PET-OMat-S (machine-learned potential) gives ScSi4TiZr4 (P4/m, No. 83) a C44 of 103.3 GPa, a Voigt-Reuss-Hill Poisson ratio ν_VRH of 0.240, an aggregate compressional wave velocity V_P of 6.595 km s⁻¹, a v_t (polycrystal) of 3.855 km s⁻¹ and a Θ_D (elastic) of 483.1 K.
HISS predicts that Pt2ScZn (I4/mmm, No. 139) (uniaxial strain ∥ [100]: -2.25%) has a theoretical energy band gap of 0.00 eV.
DFT-PBEsol gives Ag2AuBaPt (I4mm, No. 107) a DOS within ~0.2 eV of E_F of 0.340 states/eV per atom, a Hill shear modulus of 23.31 GPa, a VRH Young's modulus of 63.83 GPa, a C11 of 99.16 GPa, a C12 of 57.32 GPa and a C13 of 77.95 GPa.
DFT-PBEsol predicts that BiNb2O8Sb (P-1, No. 2) has a heat of formation of -2.16 eV/atom.
r²SCAN+SOC gives CuO2SSi (Pmc21, No. 26) a DOS within ~0.4 eV of E_F of 0.234 states/eV per atom, a maximum site-projected spin moment of 0.259 μB and a max. abs. orbital moment on a single atom of 0.012 μB.
DFT-r2SCAN predicts that TiVSeTe3 (P3m1) has a DOS within ~0.2 eV of E_F of 0.298 states/eV per atom, a spin polarization near the Fermi level of 44.40 % and a maximum site-projected spin moment of 1.327 μB.
HISS gives Cd2SSe (I41/amd, No. 141) a volume of 21.4 Å³/atom.
HISS gives Cu3GeSr2 (R-3m, No. 166) (same cell size and shape as Sr2Pd3Ge) a theoretical energy band gap of 0.00 eV.
DFT-r2SCAN predicts that In3NP2 (P3m1, No. 156) has a ρ_calc of 5.245 g/cc, a mean NN distance of 2.361 Å, a cell length a of 3.963 Å, a lattice parameter c of 9.784 Å and a ⟨d_NN⟩ (N site, 4-fold coordination) of 2.309 Å.
DFT-HSE06 predicts that AlB6Hf2 (P6/mmm, No. 191) has a theoretical energy band gap of 0.00 eV.
DFT-PBEsol gives α-ZrSi (Pnma) a heat of formation of -1.03 eV/atom. In experiments on ZrSi (Pnma), the formation enthalpy is -37 kcal/mol, or -0.802 eV/atom (FeB type, 298 K).
PET-OMat-S (machine-learned potential) predicts that Cs2SeCl4Br2 (I4/mmm) (+3% biaxial strain in the (001) plane, other dimensions held) has a strain-induced change in total energy of 3.789 meV per atom and a mean biaxial stress (tension positive) of 0.501 GPa.
r²SCAN-L predicts that BiO2Sc2 (I4/mmm, No. 139) has a DOS within ~0.4 eV of E_F of 0.130 states/eV per atom.
r²SCAN+rVV10 predicts that GePd5Y (P4/mmm, No. 123) has a volume of 16.6 Å³/atom.
MACE-MPA-0 (machine-learned potential) predicts that Al5Ni2Ru3 (P2/m, No. 10) has a K_0 of 184 GPa.
SOGGA gives Ag3NbSe2Te2 (Cmm2, No. 35) an average ε_∞ of 6.629 and a zero-frequency electronic refractive index (directional average) of 2.575.
DFT-PBEsol gives C4Si3Ti (R3m, No. 160) a heat of formation of -0.17 eV/atom.
DFT-r2SCAN predicts that Pb2CdSe2Te (Cm) has a cell length a of 7.522 Å, a unit-cell edge length b of 4.343 Å, a lattice parameter c of 10.62 Å, a ρ_calc of 7.777 g/cc, a mean NN distance of 3.012 Å and a mean separation ⟨d⟩ between selenium and its 6 closest neighbors of 3.042 Å.
DFT-HSE06 gives AlO4Os (P21/c, No. 14) (remark: doubtful) a theoretical energy band gap of 0.78 eV.
DFT-PBEsol predicts that N6TiW5 (P3m1, No. 156) (remark: without LO-TO splitting) has a highest Γ-point phonon frequency of 755 cm-1.
OFR2 gives Cu3GeIn2 (P6/mmm, No. 191) a DOS within ~0.2 eV of E_F of 0.374 states/eV per atom.
MS-B86bl gives Si2Sn (Imma, No. 74) (biaxially strained by -2.25% in the (001) plane) a DOS within ~0.2 eV of E_F of 0.135 states/eV per atom.
DFT (LDA) predicts that Ga2AlBN4 (P-42m) has an effective mass of electrons of 0.31 m_e.
DFT-PBEsol gives C6MoTa3V2 (P4mm, No. 99) a volume of 10.2 Å³/atom.